Calculated properties

Compound & Symmetry & System & Theory & Result & measured \\
\hline
HfSrO3 & No. 74 & +3% (001) biaxial strain & PET-MAD-S 1.6 (machine-learned potential) & volume per atom 14.2 Å³/atom & - \\
Mg3SeTe2 & No. 164 & - & GGA-PBEsol & lowest optical phonon frequency at Γ (imaginary shown as negative) 65.16 cm⁻¹ & - \\
Ba2ZrTiO6 & P4/mmm & +4.5% shear strain between [001] and [110] & GGA-PBE & average distance from each atom to its closest neighbor 2.196 angstrom; shortest O–neighbor distance in the first coordination shell 1.998 angstrom; longest O–X distance (X = first-shell neighbor) 2.126 angstrom & - \\
Co2PtMn3Sb3 & No. 156 & - & PET-OMat-S (machine-learned potential) & bulk modulus K 114 GPa & - \\
VZr3O8 & No. 221 & P = 4 GPa & GGA-PBEsol & DOS near EF (about ±0.4 eV) 0.211 states/eV per atom; electron spin polarization in an energy window around EF 99.82 %; largest local magnetic moment (spin contribution) 0.910 μB & - \\
SnSi4C5 & No. 160 & - & SevenNet-l3i5 (machine-learned potential) & lowest optical phonon frequency at Γ (imaginary shown as negative) 96.54 cm⁻¹ & - \\
AlGaS3 & No. 74 & - & GGA-PBEsol & theoretical band-gap energy 0.00 eV & - \\
6H-SiC & No. 186 & initial space group P63mc, form 1 & r²SCAN & energy relative to the R3m phase -0.35 meV per atom & - \\
Sn2PbBaO6 & No. 38 & +3% (001) biaxial strain & GGA-PBEsol & theoretical band-gap energy 0.15 eV & - \\
ZnCd2MgSe4 & No. 8 & - & vdW-DF-C09 & effective mass of electrons 0.10 mₑ & - \\
InY3N4 & No. 166 & -2.4% [0001] uniaxial strain & DFT-LDA & E_strain 7.556 meV per atom; stress along the uniaxial loading direction (positive for tension) -6.894 GPa & - \\
In3P2As & No. 9 & - & HSE06@PBE & theoretical band-gap energy 0.96 eV & - \\
Ga3PAs2 & No. 44 & lattice fixed to that of In3PAs2 & PET-OMat-S (machine-learned potential) & lowest optical phonon frequency at Γ (imaginary shown as negative) 79.77 cm⁻¹ & - \\
Ni2FeAs2O8 & No. 64 & - & PBE+U & total magnetic moment per atom 0.00 μB/atom & - \\
MgGeO3 ilmenite & - & lattice fixed to that of MgTiO3 & rigid-ion Morse (force field) & bulk modulus K 133 GPa & unstrained MgGeO3 (ilmenite, R-3): bulk modulus 195 GPa (diamond-anvil powder XRD) \\
Sn2Mn & No. 140 & - & revTPSS & total magnetic moment per atom 0.72 μB/atom & - \\